Calculated properties

| compound | space group | system | method | result |
|---|---|---|---|---|
| tetragonal Mg3Rh4Ga | P4/mmm | - | r2SCAN | perceptual lightness L* 77; CIE a* 0.00; b* value 3; C* value in CIELAB color space 3 |
| monoclinic CrW2Te2Se4 | Pc | - | r2SCAN+rVV10 | theoretical bandgap 0.00 eV |
| orthorhombic Y4PtAu3 | Pmm2 | - | r2SCAN | total DOS at the Fermi energy calculated with SOC 0.61 per eV per atom |
| orthorhombic Mg3CoO4 | Cmmm | - | r2SCAN+U | elastic constant C44 133 GPa; elastic constant C55 97.8 GPa; elastic constant C66 134 GPa |
| CuGa6Sb7Te8Cl24 | P-1 | - | r2SCAN+rVV10 shifted to the HSE06 gap | theoretical onset energy in excess of the band gap Eg 0.06 eV; direct-transition absorption onset at α = 10 × 10⁴ cm⁻¹ 2.32 eV; absorption coefficient at 589 nm from direct transitions 0.40 per μm; ideal solar cell efficiency η (thickness L = 0.5 μm, direct absorption) 18.6 % |
| tetragonal YZrSb | P4/nmm | - | r2SCAN+rVV10 | mean atoms-in-molecules (AIM) basin volume for Y 18.1 Å3; mean atoms-in-molecules (AIM) basin volume for Zr 20.3 Å3; mean atoms-in-molecules (AIM) basin volume for Sb 37.4 Å3 |
| tetragonal MnSi2 (manganese disilicide) | P4/mmm | - | r2SCAN | unscreened free-carrier plasma energy ħω_p 2.18 eV; smallest principal Drude plasma energy ħω_p 1.52 eV; interband transition threshold 0.50 eV; total solar absorptance of an opaque surface 58 %; visible light transmittance of a 10 nm film 27 %; spectral extent of optical hyperbolicity 0.10 eV |
| tetragonal CsCaAs | P4/nmm | - | r2SCAN+rVV10 shifted to the HSE06 gap | real part of the refractive index at 589 nm with the electric field perpendicular to c 2.65; refractive index at 589 nm for light polarized along c 2.68 |
| C14H13BrO3 | P-1 | - | r2SCAN+rVV10 | number of 2p electrons per carbon atom in filled states 2.7; centroid of the occupied C 2p PDOS (E_VBM = 0) -4.43 eV; number of 1s electrons per hydrogen atom in filled states 0.7; centroid of the occupied H 1s PDOS (E_VBM = 0) -4.93 eV; number of 2p electrons per oxygen atom in filled states 4.5; centroid of the occupied O 2p PDOS (E_VBM = 0) -3.56 eV |
| tetragonal Pt8In2P | P4/mmm | - | r2SCAN | interband part of Im ε(ω) at a photon energy of 0.5 eV 31; interband part of Im ε(ω) at a photon energy of 0.75 eV 39; interband part of Im ε(ω) at a photon energy of 1 eV 36; interband part of Im ε(ω) at a photon energy of 1.25 eV 32; interband part of Im ε(ω) at a photon energy of 1.5 eV 47; interband part of Im ε(ω) at a photon energy of 2 eV 32 |
| hexagonal Hf3Ni2RhGa3 | P-62m | - | r2SCAN | hafnium electric field gradient (Vzz) -4.07 ×10²¹ V/m²; quadrupole asymmetry parameter for hafnium 0.73; Hf quadrupolar coupling magnitude 332 MHz; highest Hf NQR frequency 67.1 MHz; nickel electric field gradient (Vzz) 5.76 ×10²¹ V/m²; quadrupole asymmetry parameter for nickel 0.00 |
| rhombohedral K3Sc3HfTe8 | R-3m | - | r2SCAN+rVV10 | Sc quadrupolar coupling magnitude 3.12 MHz; highest Sc NQR frequency 0.642 MHz; hafnium electric field gradient (Vzz) -2.33 ×10²¹ V/m²; quadrupole asymmetry parameter for hafnium 0.00; Hf quadrupolar coupling magnitude 190 MHz; highest Hf NQR frequency 40.7 MHz |
| orthorhombic CrMnB | Fddd | - | r2SCAN | mean atomic volume 9.3 Å³/atom |
| tetragonal TiNi12Ge3 | P4/mmm | - | r2SCAN | interband part of Im ε(ω) at a photon energy of 0.5 eV 41; interband part of Im ε(ω) at a photon energy of 0.75 eV 63; interband part of Im ε(ω) at a photon energy of 1 eV 56; interband part of Im ε(ω) at a photon energy of 1.25 eV 63; interband part of Im ε(ω) at a photon energy of 1.5 eV 60; interband part of Im ε(ω) at a photon energy of 2 eV 28 |
| rhombohedral Y4Ir3Ag | R-3m | - | r2SCAN | interband part of Im ε(ω) at a photon energy of 0.5 eV 43; interband part of Im ε(ω) at a photon energy of 0.75 eV 62; interband part of Im ε(ω) at a photon energy of 1 eV 47; interband part of Im ε(ω) at a photon energy of 1.25 eV 31; interband part of Im ε(ω) at a photon energy of 1.5 eV 18; interband part of Im ε(ω) at a photon energy of 2 eV 12 |
| Ca2PdAl12 | P4/nbm | - | r2SCAN | mean interband ε″ (800–2500 nm) 41 |
| Mg8Ag2In | Imm2 | - | r2SCAN | unscreened free-carrier plasma energy ħω_p 5.52 eV; smallest principal Drude plasma energy ħω_p 5.05 eV; energy of the lowest plasmon mode 10.70 eV; plasmonic quality factor −ε1/ε2 at 633 nm 1.3; total solar absorptance of an opaque surface 21 %; visible light transmittance of a 10 nm film 18 % |
| cubic Mn3GaC | Pm-3m | - | r2SCAN | formation enthalpy -0.16 eV atom⁻¹ |
| trigonal BaPtWO6 | P312 | - | r2SCAN | modulus of rigidity (G) 34.8 GPa; Young modulus 93.4 GPa; ν 0.34; D_calc 7.34 g/cc; incompressibility K 91.6 GPa; AU 0.94 |
| La6CoCl11 | P42/n | - | r2SCAN+rVV10 | energy above hull (E_hull) 17 meV/atom; atomisation energy per atom 4.89 eV atom⁻¹; D_calc 4.61 g/cc |
| trigonal SrNpZrO6 | P-31c | - | r2SCAN+U | theoretical bandgap 2.73 eV |
| cubic Ta2NbIr | Fm-3m | 193Ir Mössbauer spectrum | r2SCAN | δ(Ir) relative to metallic Ir 1.20 mm/s; Mössbauer quadrupole splitting of iridium 0.00 mm/s |
| monoclinic HfGe2F8 | C2/m | - | r2SCAN+rVV10 | NN Ge–F separation 1.83 angstrom; NN Hf–F separation 2.00 angstrom |
| tetragonal BaAgSn3 | I4mm | 119Sn Mössbauer spectrum | r2SCAN | average isomer shift relative to CaSnO3 or SnO2 2.29 mm/s |